* α-phase Al₂O₃(0001) surface after hydroxylation, with an areal density of bridging OH of 15.3 nm⁻², reaction O-AlMe(OiPr)* + O3 → O-Al(OiPr)(CH2-OOOH)* (oxidant's insertion; following O-H* + AlMe2(OiPr) → O-AlMe(OiPr)* + CH4; the grafted Al is bonded to one O and one OH of the surface), periodic surface cell, 1.37 nm²: r2SCAN+rVV10 (remark: not checked against measurements; an electron probably moves on adsorption; its electronic state is in doubt; the surface has already gained unpaired spins) precursor-state adsorption energy before reaction (negative = bound) -1.22 eV
* amorphous In-Ga-Zn-O (In:Ga:Zn = 2:1:3), O atom (bonded to 1 In, 2 Ga and 1 Zn at 1.83 to 2.40 Å), defect-free quenched configuration #6: HSE06 on r2SCAN geometries (remark: such values missed their lab check; a learned potential made the glass) ¹⁷O C_Q 3.35 MHz
* amorphous In-Ga-Zn-O (In:Ga:Zn = 1:2:1), In atom (neighbours O at 2.08, 2.15, 2.19, 2.42 and 2.61 Å; H at 1.75 Å; nearest metal Ga at 2.99 Å; 1.75 Å from the defect) at interstitial H (charge -1; as H on metal; nearest metals In at 1.7 Å, Ga at 1.8 Å, Ga at 2.5 Å, Zn at 3.1 Å and Ga at 3.4 Å): r2SCAN (remark: such values missed their lab check, which had only other elements; a learned potential made the glass; usually not the lowest form at this charge; includes a lasting rearrangement of the glass) ¹¹⁵In nuclear quadrupole coupling constant (C_Q) -412 MHz, EFG tensor asymmetry 0.77
* OH⁻-induced splitting of Ge(OH)₃-OGe(OH)₃ (GeO₂ model cluster) at its Ge–O bond under aqueous conditions, associative path, 1 extra explicit water, 1 M etchant: LC-ωPBE-D3(BJ)/SMD//B3LYP-D4 (remark: this method missed its lab check; with so few waters the separated reactants lie too high, so the etchant seems too reactive) reactant-complex free energy at 25 °C, referenced to the free reactants -45.1 kJ/mol, ΔG at 25 °C from the separated reactants to the first transition state (Ge–O bond formation with hydrogen transfer) -24.0 kJ/mol, free energy of the adduct intermediate relative to the isolated reactants at 25 °C -51.7 kJ/mol, G(TS2) − G(separated reactants) for the Ge–O bond-breaking step at 25 °C -15.7 kJ/mol, G_rel of the product complex (25 °C, reference: infinitely separated reactants) -44.4 kJ/mol
* diamond-cubic Ge [Fd-3m], Ga on Ge's site next to a vacancy of Ge, at the measured lattice, charge -3: r2SCAN (remark: such values missed their lab check; one k-point can split like atoms by about 0.3 eV) initial-state Ge 2p core-level binding energy shift relative to the pristine crystal for an atom 2.6 Å from the defect center -1.03 eV, initial-state E_B(defective) − E_B(pristine) for Ge 2p, averaged over 2 atoms 2.7 Å from the defect center -1.03 eV, initial-state E_B(defective) − E_B(pristine) for Ge 2p, averaged over 3 atoms 3.0 Å from the defect center -0.71 eV, initial-state E_B(defective) − E_B(pristine) for Ge 2p, averaged over 3 atoms 4.1 Å from the defect center -0.74 eV, initial-state E_B(defective) − E_B(pristine) for Ge 2p, averaged over 2 atoms 4.2 Å from the defect center -0.77 eV, initial-state ΔE_B(Ge 2p), defective minus perfect crystal, for a single atom 4.9 Å from the defect centre (lower signed value of 2 site types there) -0.66 eV
* TaN [P-62m], S trapped at a vacancy of N, S next to 5 Ta and 2 N: PBEsol on rescaled r2SCAN geometries (remark: not checked against measurements; the small cell strains the interstitial, raising its energy) binding energy E_b between the vacancy and the S interstitial (zero-point vibrations omitted, positive if binding is favourable) 3.82 eV, zero-point-corrected vacancy binding energy E_bind of interstitial S (ZPE from r2SCAN, positive when binding is favorable) 3.82 eV
* an O dangling bond (backed by one Ge) near the interface of GeO2 on Ge(111), 5.3 Å into the amorphous GeO2 from interface 2: r2SCAN (remark: one site in one model; shallow levels aren't counted) charge state of lowest formation energy over the whole Ge band gap -1 e
* a free-standing (112) film of 8 cation layers cut from tetragonal (P42/nmc) HfO2, indexed on a 3.6 × 3.6 × 5.2 Å cell, with 1 × (O replaced by NH) on each face per 36 Å² cell: one-shot HSE06 on r2SCAN+rVV10 orbitals and geometries (remark: not checked against measurements; it may have no barrier to the lower form; only metastable) surface energy (mean of both faces, relative to the crystal and free NH3 and H2O at 0 K) 1.96 J/m^2, ΔE vs. bulk m-phase (P21/c) and free NH₃ and H₂O at 0 K 711.7 meV per cation
* a-Al₂O₃ on a-In₃GaZn₂O₈, O atom (bonded to 2 Al at 1.93 to 1.98 Å, 1 Zn at 1.98 Å and 1 In at 2.18 Å; 3.0 Å from the defect's centre; 0.5 Å into the amorphous In3GaZn2O8 from the interface) at an In vacancy with added H (charge -2; 2.3 Å into the amorphous In3GaZn2O8 from the interface) in a stack: HSE06 ΔSCF (remark: atoms' shifts narrowly missed their lab check; one small model of the interface; includes a wider rearrangement of the stack; atoms move off their sites) defect-induced shift in the O 1s binding energy of the same atom -0.21 eV
* reaction Rh(EtCp)(chd)* → Rh(cyclo[CH2CHCHCHCHCH])(EtCp)* + H* on Rh(111) precovered with 7.6 O per nm², 1.57 nm² cell, chd: 1,3-cyclohexadiene: optB88-vdW//rev-vdW-DF2 (remark: the same calculation in rev-vdW-DF2 missed its lab check on clean surfaces' barriers; the layer rearranges into a lower form than its reference; includes a transfer of charge that depends on the cell, and is probably overstated; the layer has a lower arrangement that the search missed; counts from the reactant's rearranged layer; the top may be too high, as its layer is in a higher form than the reactant's; the search may have missed a lower arrangement of the layer) activation barrier relative to the adsorbed reactant 0.35 eV
* hexagonal Re (rhenium) [#194], Ir solute: optB86b-vdW on r2SCAN geometries (remark: the same calculation in r2SCAN missed its lab check on differences between solutes) equilibrium vacancy-mechanism diffusion activation energy Q, measured from its lowest-energy site 5.63 eV
* Si on N's site with added H near the interface of Si3N4 on the polar faces of GaN, at a depth of 3.9 Å in GaN, measured from interface 1 between its Ga face (0001) and Si₃N₄: TASK (remark: one site in one model; shallow levels aren't counted; includes a wider rearrangement of the stack; its depth differs with its charge) preferred charge state in the p-type limit (Fermi level at the GaN VBM) 4 e, thermodynamically stable charge state at E_F = E_CBM in GaN 0.00 e
* tetragonal HfSiO₄ (hafnium(IV) silicate) [#141], boron atom occupying a silicon lattice site (BSi), spin magnetic moments of 2 and 1 μB in charge states +1 and 0, respectively: HISS (remark: the same atoms are lower as another defect; such values missed their lab check) PL FWHM (0 K, electron capture, initial charge +1) 0.58 eV
* amorphous Ga-Zn mixed oxide with a molar Ga-to-Zn ratio of 2:1, O atom (of a hydroxyl; neighbours Ga at 1.84 Å (which has 4 O), Zn at 2.00 Å (4 O); H at 0.973 Å; 0.97 Å from the defect) at interstitial H (charge +1; as a hydroxyl; nearest metals Ga at 2.5 Å, Zn at 2.6 Å, Ga at 3.2 Å, Zn at 3.3 Å and Ga at 3.3 Å): LAK ΔSCF on r2SCAN geometries (remark: a learned potential made the glass; includes a lasting rearrangement of the glass; without the cell's charged background, about 0.2 eV higher per unit of positive charge) O 1s chemical shift in binding energy, referenced to the average of all O sites in the defect-free film 1.60 eV
* amorphous In-Zn mixed oxide with a molar In-to-Zn ratio of 2:1, O atom (bonded to 4 In; 3.76 Å from the defect) at an O vacancy (charge +2; the missing O was bonded to 3 In and 1 Zn; nearest metals In at 2.0 Å, Zn at 2.4 Å, In at 2.5 Å, In at 2.6 Å and Zn at 3.2 Å): LAK on r2SCAN geometries (remark: such values missed their lab check; a learned potential made the glass) ¹⁷O C_Q 2.20 MHz
* Ba-doped monoclinic HfO₂ (P21/c) with Ba on 6.25% of cation sites and charge-compensating vacancies on 3.12% of O sites, film constrained in plane to the (111) net of the polar phase, biaxially strained by +2%, own lowest-energy orientation, alloy modeled by one Hf₃₀Ba₂O₆₂ SQS: r2SCAN+rVV10 (remark: the monoclinic phase is strongly distorted) average Bader charge of Ba 1.56 e, average Bader charge of Hf 2.72 e, average Bader charge of O -1.37 e